## α-Al<sub>2</sub>O<sub>3</sub>, C atom occupying an O lattice site, charge +4
r2SCAN results
remark: metastable, as the same atoms form a lower defect
Q_Al (Bader, single atom at r = 3.1 Å from the defect centre): 2.50 e
Q_O (Bader, single atom at r = 3.3 Å from the defect centre): -1.67 e
Q_O (Bader, single atom at r = 3.5 Å from the defect centre): -1.67 e

## partially F-terminated AlN(0001) (three F to every four top Al atoms), surface Al atom (bonded to F and 3 N; 1.7 Å below the adsorbate-free surface's top heavy atom; one of 3 alike) beside intact adsorbed pyridine, coverage 1.00 per nm²
r2SCAN on r2SCAN+rVV10 geometries results
remark: the slab has an unscreened polarization field; a bond of the surface opens
Al Bader charge (ground state): 2.43 e
Q<sub>Bader</sub> of Al (final state, incl. core-hole charge): 2.77 e
initial-state ΔBE(Al 2p3/2) range across like atoms (max − min): 0.17 eV